Crystal & Space group & Functional & Energy separation between the two highest valence bands [eV] \\
\hline
C13H13N & P21 & r2SCAN+rVV10 & 0.00 \\